First-principles data

compound, space group, theory, cell volume per atom [Å³/atom]
LiBa2CuO4, P4/mmm, GGA-PBEsol, 14.9